When SbTe₂ [No. 12] is calculated with r2SCAN+rVV10, the formation enthalpy is -0.08 eV per atom.

When DyCu₂Si₂ [No. 139] is calculated with r2SCAN, the formation enthalpy is -0.64 eV per atom.

When Os₈Al₄Ge₃Si₆ [No. 15] is calculated with r2SCAN, the formation enthalpy is -0.39 eV per atom.

Measurements on GaP (F-43m) find a formation enthalpy of -24.4 kcal/mol (sphalerite, 298 K, dissociation pressure). We ran HSE06+D3 on zinc-blende GaP [F-43m] and found that its formation enthalpy is -0.51 eV per atom.

We ran PBEsol on Ni₃Ga₂Ge [No. 187] and found that its formation enthalpy is -0.42 eV per atom.

When Re₃TcRu₂B₉ [No. 156] is calculated with r2SCAN, the formation enthalpy is -0.41 eV per atom.

In experiments on TeO2 (P41212), the formation enthalpy is -77.3 kcal/mol (298 K). We ran HSE06 on tellurium(IV) oxide [No. 43] and found that its formation enthalpy is -0.92 eV per atom.

In experiments on SeO2 (P42/mbc), the formation enthalpy is -225.4 kJ/mol (298 K). When beta-selenious anhydride is calculated with r2SCAN+rVV10, the formation enthalpy is -0.75 eV per atom.

When TlCuSb2Te4 [R3m] is calculated with r2SCANh, the formation enthalpy is -0.17 eV per atom.

When RbAu₂In₃ [No. 164] is calculated with r2SCAN, the formation enthalpy is -0.28 eV per atom.

When Na₃W₂O₇ [No. 14] is calculated with r2SCAN+rVV10, the formation enthalpy is -2.30 eV per atom.

When TiTc2Ga [Fm-3m] is calculated with PBEsol, the formation enthalpy is -0.28 eV per atom.